Simulation summary

When BaIn4Sb2 (C2/m) is calculated with mBEEF, the average DOS within approximately ±0.2 eV of the Fermi level is 0.283 states/eV per atom. We ran r2SCAN+rVV10 on Pd3Ga (P63/mmc) (on the lattice of Pd3Al) and found that its average DOS within approximately ±0.2 eV of the Fermi level is 0.784 states/eV per atom.